At the PBEsol+SOC level, hexagonal Ce1 H1 Te1 (P6_3/mmc, no. 194) shows a N(E) within ~0.2 eV of EF of 2.380 states/eV per atom, a maximum spin magnetic moment on a single atom of 0.851 Bohr magnetons and a largest magnitude of the atomic orbital moment μL of 0.861 Bohr magnetons.

At the PBEsol level, rhombohedral Co2PdSn4 intermetallic (R-3m, no. 166) (under biaxial strain of +1.5% in the (0001) plane) shows a N(E) within ~0.2 eV of EF of 0.641 states/eV per atom, an energy relative to the unstrained structure of 4.776 meV per atom and a mean in-plane stress (negative in compression) of 2.658 GPa.

According to HISS, tetragonal ZrHf2W intermetallic (P4/mmm, no. 123) (keeping the ZrTi2W lattice) has a N(E) within ~0.2 eV of EF of 0.994 states/eV per atom and a Fermi velocity averaged over the Fermi surface of 5.075 10⁵ m/s.

According to AM05, YZrZn2 (Fm-3m) has a N(E) within ~0.2 eV of EF of 1.085 states/eV per atom and a Fermi velocity averaged over the Fermi surface of 2.349 10⁵ m/s.

At the r²SCAN+D3(BJ) level, orthorhombic Cu1 O2 S1 Si1 (Pmc2_1, no. 26) (at 4 GPa) shows a N(E) within ~0.2 eV of EF of 0.290 states/eV per atom and a spin polarisation in the vicinity of the Fermi level of -71.37 %.

According to rev-vdW-DF2, tetragonal hafnium telluride (Hf3Te2) (I4/mmm, no. 139) has a N(E) within ~0.2 eV of EF of 0.497 states/eV per atom.

At the SCAN+rVV10 level, tetragonal B2 C1 Lu1 Ni2 (I4/mmm, no. 139) shows a N(E) within ~0.2 eV of EF of 0.494 states/eV per atom.

According to optB88-vdW, trigonal Au2ZnGa2 intermetallic (P-3m1, no. 164) has a N(E) within ~0.2 eV of EF of 0.278 states/eV per atom.

According to r²SCAN+rVV10, rhombohedral calcium nickel silicide (CaNiSi2) (R-3m, no. 166) has a N(E) within ~0.2 eV of EF of 0.279 states/eV per atom, a Fermi velocity averaged over the Fermi surface of 7.153 10⁵ m/s, a Drude plasma energy ħω_p averaged over directions of 4.902 eV, an intraband plasma frequency ωp (E ∥ ab) of 5.367 eV, a bare c-axis plasma frequency ωp,c of 3.804 eV and a bulk resistivity × MFP, directional mean of 15.85 10⁻¹⁶ Ω m².

At the r²SCAN+D3(BJ) level, BaLiCu2 (R3m) shows a N(E) within ~0.2 eV of EF of 0.626 states/eV per atom and a Fermi velocity averaged over the Fermi surface of 3.453 10⁵ m/s.

At the LDA (VWN) level, PdNiGe (P4/nmm) (+1.5% uniaxial strain along [110], other dimensions held) shows a N(E) within ~0.2 eV of EF of 0.176 states/eV per atom.

At the v2-sregTM level, cubic B1 Hf4 N3 (Pm-3m, no. 221) shows a N(E) within ~0.2 eV of EF of 0.276 states/eV per atom.

According to HSE06, tetragonal lanthanum tin selenide (La2SnSe) (P4/mmm, no. 123) has a N(E) within ~0.2 eV of EF of 0.176 states/eV per atom, a Fermi velocity averaged over the Fermi surface of 6.039 10⁵ m/s, a G_VRH of 32.92 GPa, a Young's modulus E in the Hill approximation of 83.00 GPa, a C11 of 92.97 GPa and a C12 of 58.82 GPa.

At the LDA level, rhombohedral CoPt2Al4 intermetallic (R-3m, no. 166) (under biaxial strain of +2.4% in the (0001) plane) shows a N(E) within ~0.2 eV of EF of 0.206 states/eV per atom.

According to r2SCAN, hexagonal yttrium aluminum germanide (YAlGe) (P-6m2, no. 187) has a N(E) within ~0.2 eV of EF of 0.174 states/eV per atom, a Fermi velocity averaged over the Fermi surface of 4.158 10⁵ m/s, a Drude plasma energy ħω_p averaged over directions of 2.295 eV, a bare c-axis plasma frequency ωp,c of 2.295 eV, a bulk resistivity × MFP, directional mean of 49.69 10⁻¹⁶ Ω m² and a basal-plane ρλ of 50.77 10⁻¹⁶ Ω m².

According to r2SCAN, orthorhombic NbVFe intermetallic (Imma, no. 74) (keeping the NbMnFe lattice) has a N(E) within ~0.2 eV of EF of 1.110 states/eV per atom.